Calculated properties

tetragonal RbCuTiN2 (space group P-4m2, no. 115), ε_biax = -0.8% in the (110) plane; DFT (PBEsol); lattice constant a: 3.558 Å; lattice constant c: 6.380 Å; density: 4.625 g/cm³; mean distance to the nearest neighbour: 2.181 Å; shortest distance from Ti to its first shell of neighbours: 2.007 Å; longest distance from Ti to its first shell of neighbours: 2.007 Å
Mo2SeTe3, isolated sheet, uniaxial Δa/a0 = -0.5%, with a the shortest lattice vector; DFT (PBE); lattice constant a: 3.469 Å; lattice constant b: 6.041 Å; mean distance to the nearest neighbour: 2.637 Å; height between the outermost atoms: 3.692 Å; shortest distance from Te to its first shell of neighbours: 2.717 Å; longest distance from Te to its first shell of neighbours: 2.737 Å